According to HSE06 hybrid DFT, YbNi4As2 (P42/mnm) (remark: doubtful: it includes the strain energy of another functional's geometry) has an E_form of -0.5 eV atom⁻¹.
At the r2SCAN meta-GGA level, Cd incorporated on the Cu sublattice (site 1 of 3) in Cu₅Pd (#65) (1 out of 30) shows a length of lattice vector a of 3.729 Å, a unit cell dimension b of 10.73 Å, a cell parameter along the c axis of 3.684 Å, a doped-site bond distance d_avg, averaged over the 12 nearest neighbours of 2.673 Å and a volumetric strain based on volume per atom of 1.841 %.
At the r2SCAN meta-GGA level, Zn incorporated on the Mn sublattice (site 1 of 2) in Mn₃RuS₆ (#148) (1 out of 9) (remark: not the ground state) shows a ΔE_sub of 0.9 eV.
According to optB86b-vdW, yttrium tetraboride (#127) has a N(E) within ~0.4 eV of EF of 0.117 states/eV per atom.
According to PET-OMat-S (machine-learned potential), the (0001) facet of Ni₃Mn (#194) (8.1 Å thick film) has a surface energy γ of 2.0 J/m^2.
At the HSE06 hybrid DFT level, the (110) surface of Pt4Ni5 (C2/m) (10.0 Å film) shows a theoretical band-gap energy of 0.0 eV.
According to AM05, a neutral Se-on-Mo antisite (site 1 of 2) in a sheet of WMo2Se6 (27-atom cell) has an EA of 4.7 eV.
At the HSE06 hybrid DFT level, Y₂Fe₂CSn₂ (#12) (remark: doubtful: it includes the strain energy of another functional's geometry) shows an E_form of 0.0 eV atom⁻¹.
According to r2SCAN+SOC, the (101) facet of CuAg₄ (#87) (10.0 Å thick film) (remark: doubtful: it includes the strain energy of another functional's geometry) has a surface energy γ of 1.2 J/m^2.
According to DFT (PBEsol), Mo incorporated on the Ni sublattice in In₃Ni₂ (#164) (1 out of 12) (remark: doubtful) has a ΔE_sub of 2.2 eV.
According to r2SCAN meta-GGA, Ag incorporated on the Rh sublattice (next to 6 Sc and 2 Zr) in Rh₆ZrSc₅ (#12) (1 out of 18) has a ΔE_sub of 1.9 eV.
At the DFT (PBEsol) level, a neutral vacancy on the Ga sublattice in gallium(III) nitride (#136) (periodic cell with 32 atoms) shows a M_tot per cell of 3 μB and a maximum local spin moment of 0.495 μB.
According to HSEsol+SOC, the (110) facet of InCuPtHf (#216) (9.1 Å thick film) (remark: doubtful) has a N(E) within ~0.2 eV of EF of 0.334 states/eV per atom.
At the r2SCAN meta-GGA level, Li incorporated on the Cu sublattice in CuPt₇ (#225) (1 out of 4) shows a length of lattice vector a of 7.802 Å, a doped-site bond distance d_avg, averaged over the 12 nearest neighbours of 2.755 Å and a volumetric strain based on volume per atom of -0.116 %.
According to r2SCAN meta-GGA, Ga₂PtRu (#123) has a N(E) within ~0.4 eV of EF of 0.289 states/eV per atom.
According to DFT (PBEsol), Mn incorporated on the Rh sublattice in Al₂GaPdRh₂Hf₃ (#8) (1 out of 6) has a N(E) within ~0.4 eV of EF of 0.516 states/eV per atom.